## ZrS₂, sheet, bilayer, 0° twist, S atop Zr
DFT-LDA results
bilayer E_bind per unit area: 0.153 J m⁻²

## BiInSeTe2, sheet, two layers, turned 180°, Te over In
PBE+D3(BJ) results
bilayer E_bind per unit area: 0.401 J m⁻²

## WS₂, sheet, bilayer, 180° twist, S on top of W
optB88-vdW results
bilayer E_bind per unit area: 0.417 J m⁻²

## BiSbSe₃, sheet, bilayer, 180° twist, Se on top of Bi
DFT-LDA results
remark: doubtful: it includes the strain energy of another functional's geometry
bilayer E_bind per unit area: 0.261 J m⁻²

## GeBi₂SeTe₃, sheet, 180°-twisted bilayer with Se directly above non-interfacial Te
rVV10 results
bilayer E_bind per unit area: 0.391 J m⁻²

## InS, sheet, bilayer, one layer rotated by 180°, S directly above S
MACE-MPA-0+D3(BJ) (machine-learned potential) results
bilayer E_bind per unit area: 0.192 J m⁻²

## BN, sheet, two layers, turned 180°, N over B
r2SCAN+rVV10 results
bilayer E_bind per unit area: 0.317 J m⁻²

## WSSe, sheet, bilayer, 180° twist, S on top of W
DFT-LDA results
bilayer E_bind per unit area: 0.215 J m⁻²

## WSe2, sheet, two layers, turned 180°, Se over a hollow
PET-MAD-S 1.6+D3(BJ) (machine-learned potential) results
bilayer E_bind per unit area: 0.452 J m⁻²

## BiSbSTe2, sheet, two layers, parallel, Te over Te
PBE+D3(BJ) results
bilayer E_bind per unit area: 0.245 J m⁻²

## MoTe2, sheet, two layers, turned 180°, Te over Mo
CHGNet 0.3.0+D3(BJ) (machine-learned potential) results
bilayer E_bind per unit area: 0.609 J m⁻²

## InGaSSe, sheet, two layers, turned 180°, Se over a hollow
MACE-MPA-0+D3(BJ) (machine-learned potential) results
bilayer E_bind per unit area: 0.329 J m⁻²